Calculated properties

1. alpha-quartz GeO₂, Y_Ge-F_O associate, charge -1, spin 1/2, about C1 symmetry, nucleus: Ge with 3 O at 1.77 to 1.79 Å, with the most spin: HSE (remark: this charge is never the stable one; the isotropic part lacks core polarization) principal ⁷³Ge hyperfine value (smallest in size) -623 MHz, principal ⁷³Ge hyperfine value (middle in size) -625 MHz, principal ⁷³Ge hyperfine value (largest in size) -677 MHz
2. GaN, Liᵢ-Be_Ga associate, in its lowest form at each charge: r²SCAN (remark: not checked against measurements) relaxation volume (charge 0) -2.9 Å³, slope of the formation energy with tensile biaxial strain in the (001) plane (charge 0) 57 meV/%, slope of the formation energy with tensile strain under uniaxial stress along [100] (charge 0, minimum over orientations) 18 meV/%, slope of the formation energy with tensile strain under uniaxial stress along [100] (charge 0, maximum over orientations) 20 meV/%
3. clean InP(001)-2×4 with mixed dimers, reaction H2Se(g) → SeH* + H* (dissociative adsorption; SeH goes to the In atom and H to the P atom) at the two atoms of one dimer (bare In and bare P), 2.77 nm² cell: transition-state theory on HSE06-D3(BJ)//r²SCAN+rVV10 (remark: r2SCAN+rVV10 missed its lab check on barriers) log10 of the rate of crossing the barrier in s⁻¹ (from the gas at 1 Torr, per free site, 550 °C) 4.6, log10 of the rate of crossing the barrier in s⁻¹ (from the gas at 1 Torr, per free site, 700 °C) 4.3, log10 of the rate constant of crossing the barrier in s⁻¹ (from the adsorbed state, 400 °C) 10.3, log10 of the rate constant of crossing the barrier in s⁻¹ (from the adsorbed state, 550 °C) 10.6, log10 of the rate constant of crossing the barrier in s⁻¹ (from the adsorbed state, 700 °C) 10.7
4. amorphous In-Ga mixed oxide with a molar In-to-Ga ratio of 1:5, O atom (bonded to 1 In and 2 Ga; 3.91 Å from the defect) at an O vacancy (charge 0; the missing O was bonded to 1 In and 2 Ga; nearest metals Ga at 1.5 Å, In at 1.8 Å, Ga at 2.3 Å, Ga at 3.2 Å and Ga at 3.4 Å): LAK on r²SCAN geometries (remark: such values missed their lab check; a learned potential made the glass) quadrupole coupling C_Q of ¹⁷O 5.51 MHz
5. Si2N2O (Cmc21), O on N's site, net spin 0 μB at charge +1 and 1 μB at charge 0: DD-r²SCAN (remark: one charge is never the lowest (negative U); such values missed their lab check) relaxation energy (charge +1, from the geometry of charge 0) 3.09 eV
6. monoclinic ZrO₂ (No. 14), point defect Sn_Zr, net spin 1 μB at charge +1 and 0 μB at charge 0: DD-r²SCAN (remark: the carrier changes its orbital on the way; the host also self-traps holes; from an extrapolated curve; such barriers missed their lab check, and real ones can be far lower) classical capture barrier from the configuration-coordinate curves (hole capture at charge 0) 0.05 eV, Marcus capture barrier (hole capture at charge 0) 0.06 eV
7. a single Pd adatom at a B step (with a triangular microfacet) of Rh(111): GGA-PBEsol energy at the step's foot relative to the terrace -0.828 eV
8. the gas-phase dissociation Pt(CO)3(CNMe)⁺ → Pt(CO)3⁺ + CNMe, CNMe: methyl isocyanide: ωB97M-V//ωB97X-D3(BJ) (remark: not checked against measurements; far from the other functionals) dissociation energy at 0 K 1.88 eV
9. AlN, Y_Al-O_N associate, charge 0, spin 1/2, about C1 symmetry, nucleus: Al with 3 N at 1.90 to 1.92 Å and 1 O at 2.01 Å, with the most spin: r²SCAN on HSE06 geometries (remark: this charge is never the stable one) quadrupole coupling eQVzz/h of ²⁷Al 9.48 MHz, net spin on the atom (in its Voronoi cell) 0.247 electrons
10. zinc-blende AlP, point defect Fe_Al, neutral, 5 unpaired electrons, 1e20 defects/cm³: r²SCAN + T-matrix and Boltzmann transport (remark: this method missed its lab check; leaves out scattering by the defect's spin or reorientation) lattice thermal conductivity at 300 K (with only the defect's mass change) 75.5 W/(m K), lattice thermal conductivity at 300 K (with only the defect's force-constant change) 86.8 W/(m K)
11. Al-substituted bare GaN(101̄0) (single Al, nearest same-type top-layer site not bonded to the reaction site), reaction Ga(CH3)3(g) → Ga(CH3)2* + CH3* (dissociative adsorption; Ga(CH3)2 goes to the N atom and CH3 to the Ga atom) at two bonded surface atoms (bare Ga and bare N), 1.32 nm² cell: RPBE//r²SCAN+rVV10 (remark: not checked against measurements) adsorption energy before reaction (negative if bound) -0.17 eV, reaction energy (from the separated reactants to the product) -1.20 eV
12. W-O hydrolysis step in acidic wet etching of WO₃ (modeled by the WO₂(OH)-OWO₂OH cluster) with aqueous H₃O⁺, 4 further explicit waters, etchant at 1 mol/L, hydrolysis: ωB97M-V/SMD//B3LYP-D4 (remark: this method missed its lab check; the vibrations don't confirm a saddle; includes the metal's uptake of water; the metal may hold too few waters; forms with a further bridge, which can be much lower, were left out) Gibbs energy of the transition state relative to the separated reactants (W-O breaks, 25 °C) 7.9 kJ/mol